Calculated properties

Crystal	Symmetry	Case	Theory	Remark	Result
amorphous Si3N4 slab with 4.3 F/nm² and 4.3 NH/nm² on its surface	-	O atom (in O2; bonded to O) of reacted O3 (split into O (on N) and O2 (on Si)), coverage 0.86 × 10¹⁴ cm⁻²	r2SCAN ΔSCF on r2SCAN+rVV10 geometries	its lab check passed, but had no case like this; one small patch, and a learned potential made the glass; the surface is metastable, as it has a lower form; other products may be lower; less sure, as electrons probably drifted into a level that the hole pulls down	binding energy Eb of the oxygen 1s level with respect to the vacuum level of the surface without adsorbates (calibrated to one measured line) 536.61 eV
a-In–Ga–Zn–O with cation ratio In:Ga:Zn = 2:3:1	-	undefected host, quenched structure no. 4	HSE06 ΔSCF on r2SCAN geometries	such values missed their lab check; a learned potential made the glass	Δ(ΔBE) vs. crystalline In2O3 (mean O 1s BE minus mean In 3d BE) 0.09 eV; shift in the mean binding-energy separation (O 1s minus Ga 2p) with respect to crystalline β-Ga2O3 -0.19 eV; Δ(ΔBE) vs. crystalline ZnO (mean O 1s BE minus mean Zn 2p BE) -0.11 eV
amorphous-phase InGaZnO4	-	reaction Zn-O + NH3 → Zn-NH2 + H-O of one molecule with one Zn-O bond, at one 1.95 Å bond picked for a low transition state and for a low product, with the attacked Zn bonded to 4 O, and the leaving O to 2 Zn, 1 Ga and 1 In at angles of 90°, 104° and 157° to the bond	r2SCAN+rVV10	this method missed its lab check on reaction energies; a learned potential made the glass; other bonds change too; the search is unsure in glasses with a metal; the attacked bond doesn't fully break	ΔrG at 25 °C and gas partial pressures of 1 bar each 0.13 eV; ΔrG at 400 °C and gas partial pressures of 1 bar each 0.78 eV; ΔrG at 900 °C and gas partial pressures of 1 bar each 1.60 eV
rhombohedral BaTiO3	R3m	Co on Ba's site	r2SCAN with HSE06 band edges	less sure for a partly filled d or f shell; the host's gap is unsure; this method missed its lab check	(0/-1) defect level above the top of the valence band 3.40 eV; (0/-1) defect level below the bottom of the conduction band 0.56 eV